DFT-r2SCAN gives AlGeTe2 in R-3m (on the lattice of InGeTe2) a softest optical mode frequency at q = 0 (negative if unstable) of -74.48 cm⁻¹.
MACE-MPA-0 (machine-learned potential) gives tetragonal Al3Co2Ti in P4/mmm a highest Γ-point phonon frequency of the simulation cell of 363.9 cm⁻¹.